crystal & symmetry & system & theory & remark & result \\
\hline
Y3Ni6Ga2 & Im-3m & relaxed using the r2SCAN functional & r2SCAN with spin–orbit coupling & - & product of bulk resistivity and electron mean free path, ρ₀λ, for constant mean free path 25.7 ×10⁻¹⁶ Ω m² \\
Y2ReC2 & Pnma & relaxed using the r2SCAN functional, b the shortest axis and c the longest & LAK & - & ρλ along the a axis at constant λ 20.0 ×10⁻¹⁶ Ω m²; product of bulk resistivity and electron mean free path for current along b, with constant mean free path 27.5 ×10⁻¹⁶ Ω m²; ρλ along the c axis at constant λ 33.5 ×10⁻¹⁶ Ω m²; constant-mean-free-path ρλ (harmonic mean over the three principal axes) 25.8 ×10⁻¹⁶ Ω m² \\
La2Zn5Pb & Cmcm & r2SCAN-relaxed structure, a < c < b & LAK & - & ρλ along the a axis at constant λ 16.5 ×10⁻¹⁶ Ω m²; product of bulk resistivity and electron mean free path for current along b, with constant mean free path 57.4 ×10⁻¹⁶ Ω m²; ρλ along the c axis at constant λ 31.6 ×10⁻¹⁶ Ω m²; constant-mean-free-path ρλ (harmonic mean over the three principal axes) 27.4 ×10⁻¹⁶ Ω m² \\
W2CoB2 & Immm & - & RPBE & not checked against measurements & ρλ along the a axis at constant λ 10.9 ×10⁻¹⁶ Ω m²; product of bulk resistivity and electron mean free path for current along b, with constant mean free path 8.87 ×10⁻¹⁶ Ω m²; ρλ along the c axis at constant λ 15.4 ×10⁻¹⁶ Ω m²; ρλ averaged over directions at constant λ 11.1 ×10⁻¹⁶ Ω m² \\